formula & case & theory & remark & result \\
\hline
a free-standing (010) film of 6 cation layers cut from polar orthorhombic (Pca21) Hf0.5Zr0.5O2 & polar axis c, Hf and Zr in alternate planes, with 1 × (3 O replaced by 2 N) on each face per 27 Å² cell & one-shot HSE06 on r2SCAN+rVV10 orbitals and geometries & this method missed its lab check; the k-mesh can miss a band edge & ionization energy from the bulk VBM at the surface with the higher vacuum level 8.17 eV; ionization energy (IE) from the bulk VBM to the lower of the two faces' vacuum levels 6.79 eV \\
a free-standing (111) film of 5 cation layers cut from polar orthorhombic (Pca21) HfO2 & polar axis c, with 1 × (NH2⁻ added on the positive face and H⁺ added on the negative face) per 45 Å² cell & one-shot HSE06 on r2SCAN+rVV10 orbitals and geometries & not checked against measurements; sensitive to the arrangement of H; the k-mesh can miss a band edge & ionisation energy of the positively polarised face 6.81 eV; IP on the negative side of the polarization 6.66 eV; EA of the positively polarized surface 1.27 eV; electron affinity (negative polarization face) 1.12 eV; computed bandgap energy (counting any surface states) 5.54 eV \\
freestanding ZrO$_2$ membrane with (100) faces and 2 cation layers, derived from the polar oIII polymorph (Pca2_1) & polarization along c, H$_2$O adsorbed on both sides, 2 per side per 26 Å² surface cell & HSE06 on r2SCAN+rVV10 geometries & this method missed its lab check; sensitive to the arrangement of H; the k-mesh can miss a band edge & depth of the bulk valence band maximum below the average of the two surface vacuum levels 6.88 eV \\